Q: What does RPBE on r2SCAN geometries give for amorphous Cu₅₀Ta₅₀ with one Cu atom replaced by Re (mean across local environments, one per site) (remark: not checked against measurements; a learned potential made the glass; only 2 sites gave a value; sites were chosen for an easy hop of the host's atom)?
A: The impurity–vacancy binding energy with a neighboring V_Cu (positive values mean attraction) is 0.02 eV and the migration barrier into a neighboring Cu vacancy is 0.69 eV.